Within r2SCAN, the point defect Pb_Al in ScAl7N8 (Cm, No. 8) (an ordered alloy, on the 2a site with 4 N neighbours at a mean 1.91 Å) is found to have a distance from the Pb atom to its nearest neighbour, N (charge +1) of 2.10 Å, a displacement of the Pb atom from the lattice site (charge +1) of 0.03 Å, a distance from the Pb atom to its nearest neighbour, N (charge -2) of 2.43 Å and a displacement of the Pb atom from the lattice site (charge -2) of 0.27 Å.